First-principles data

* PbOs2O2Cl6 (Immm): r2SCAN+rVV10 formation energy per atom -1.03 eV atom⁻¹
* Fr6I5Cl (C2/m): r2SCAN+rVV10 formation energy per atom -1.77 eV atom⁻¹